First-principles data

Q: What does r2SCAN meta-GGA give for MgAlO(AsO₄) (No. 15)?
A: The average volume per atom is 11.2 Å³ per atom.

Task: estimate the r2SCAN+rVV10 result for K3Ta2AsSe11 (Cc).
Answer: energy offset between the first and second valence bands 0.00 eV

Task: estimate the r2SCAN meta-GGA result for AgPS₂ (No. 15).
Answer: density-of-states mass of conduction electrons 2.6 m_0, electron effective density of states (Nc) at 300 K 1.1e+20 cm^-3, energy difference between the first and second conduction bands 0.11 eV, effective mass (holes) 1.2 m_0, hole DOS effective mass 1.2 m_0 and 300 K effective density of valence-band states N_V 3.2e+19 cm^-3

Q: What does r2SCAN meta-GGA give for Y₅ZrZn₆ (No. 65)?
A: The Y 4d partial density of states at the Fermi level per eV per Y atom is 1.06, the Zr 4d partial density of states at the Fermi level per eV per Zr atom is 1.05 and the Zn 3d partial density of states at the Fermi level per eV per Zn atom is 0.016.

Q: What does r2SCAN meta-GGA give for ScIrIn (No. 189)?
A: The modulus of rigidity (G) is 47.2 GPa, the Young's modulus E is 127 GPa, the Poisson's ratio (μ) is 0.34, the mass density is 10.5 g/cc, the bulk modulus B is 131 GPa and the universal anisotropy is 0.28.

Task: estimate the r2SCAN meta-GGA result for La₆Zn₂Ga (No. 69).
Answer: local magnetic moment on Zn -0.08 μB and local magnetic moment on Ga -0.06 μB

Task: estimate the r2SCAN meta-GGA result for ordered SrGa₀.₅Al₃.₅ (No. 115).
Answer: ε″ (interband, 3 eV) 22 and ε″ (interband, 5 eV) 3.8

Task: estimate the HSE06 hybrid DFT result for PaIBr (No. 12).
Answer: calculated bandgap 0.36 eV

Q: What does r2SCAN meta-GGA give for Nb₄GaB (No. 124)?
A: The heat of formation is -0.46 eV atom⁻¹.

Task: estimate the r2SCAN meta-GGA result for Y₂Co₂Zn (No. 15).
Answer: modulus of rigidity (G) 29.5 GPa, Young's modulus E 77.8 GPa, Poisson's ratio (μ) 0.32, mass density 6.44 g/cc, bulk modulus B 69.4 GPa and universal anisotropy 0.59

Task: estimate the r2SCAN meta-GGA result for ScRuIn (Cmcm).
Answer: ε″ (interband, 3 eV) 18 and ε″ (interband, 5 eV) 9.7

Task: estimate the r2SCAN meta-GGA result for TiPd₁₂Cu₃ (No. 123).
Answer: unscreened Drude plasma energy 4.09 eV, lowest bare plasma energy over all polarisations 3.36 eV, lowest-energy plasmon 8.02 eV, plasmonic FOM (−Re ε/Im ε) at 633 nm 0.61, absorptance averaged over the solar spectrum in the opaque limit 30 % and daylight transmittance of a 10 nm film 22 %

Task: estimate the r2SCAN meta-GGA result for Sc₅MoN₆ (No. 12).
Answer: average atomic basin volume of scandium from Bader analysis 8.5 Å^3, average atomic basin volume of molybdenum from Bader analysis 12.1 Å^3 and average atomic basin volume of nitrogen from Bader analysis 13.0 Å^3

Q: What does r2SCAN meta-GGA give for MgIr₃Al₂ (No. 65)?
A: The plasma frequency ω_p is 6.20 eV, the root-mean-square Fermi velocity is 11.0 ×10⁵ m/s, the ρ_0 × λ is 14.4 ×10⁻¹⁶ Ω m², the smallest intraband plasma frequency is 5.79 eV, the max. plasma freq. is 6.53 eV and the figure of merit ρλ along the optimal transport axis is 13.0 ×10⁻¹⁶ Ω m².

Q: What does r2SCAN meta-GGA give for dititanium nitride (No. 162)?
A: The modulus of rigidity (G) is 104 GPa, the Young's modulus E is 267 GPa, the Poisson's ratio (μ) is 0.29, the mass density is 4.99 g/cc, the bulk modulus B is 212 GPa and the universal anisotropy is 0.22.
As measured, Ti2N (P42/mnm) has a density of 4.91 g/cm³ (X-ray density).

Task: estimate the r2SCAN meta-GGA result for gamma-Pt₂Zn₁₁.
Answer: average Bader charge of Pt -1.22 e and average Bader charge of Zn 0.22 e